Calculations on Sn2ZrS2Se4 (P-3m1, No. 164) with DFT (LDA) (remark: doubtful: it includes the strain energy of another functional's geometry) yield a ΔE_f of -0.77 eV per atom.